When HfZrSe2Te2 [Pm] is calculated with DFT (LDA) (remark: doubtful: it includes the strain energy of another functional's geometry), the formation energy is -1.10 eV atom⁻¹.
We ran DFT (LDA) on In5GaAs4N2 [P1] and found that its formation energy is -0.22 eV atom⁻¹.
When Hf2VC3 [P2/m] is calculated with DFT-PBEsol (remark: doubtful: it includes the strain energy of another functional's geometry), the formation energy is -0.70 eV atom⁻¹.
We ran DFT-PBEsol on In2GaN3 [P3m1] and found that its formation energy is -0.16 eV atom⁻¹.
When CrMoN2 [P63/mmc] is calculated with DFT-PBE (remark: doubtful), the formation energy is -0.43 eV atom⁻¹.
When a sheet of ordered InSe0.75S0.25 [Cm] (layer number N = 1) is calculated with TPSS (remark: doubtful: it includes the strain energy of another functional's geometry), the formation energy is -0.52 eV atom⁻¹.
We ran PBE+D3 on Ba2OI2 [Ibam] (remark: doubtful: it includes the strain energy of another functional's geometry) and found that its formation energy is -2.42 eV atom⁻¹.
We ran DFT (LDA) on Cd3ZnS2Se2 [Cmm2] and found that its formation energy is -0.63 eV atom⁻¹.
We ran DFT-PBEsol on Ge3SnSi2N8 [Pm] (remark: doubtful) and found that its formation energy is -0.36 eV atom⁻¹.
When ordered In0.5Ga0.5Sb [Pmn21] is calculated with DFT-PBEsol (remark: doubtful: it includes the strain energy of another functional's geometry), the formation energy is -0.08 eV atom⁻¹.
We ran DFT-PBEsol on ScBiAlGaO6 [R3] and found that its formation energy is -2.44 eV atom⁻¹.
When ordered Sn0.5Si0.5O2 [I41md] is calculated with TPSS (remark: doubtful: it includes the strain energy of another functional's geometry), the formation energy is -2.10 eV atom⁻¹.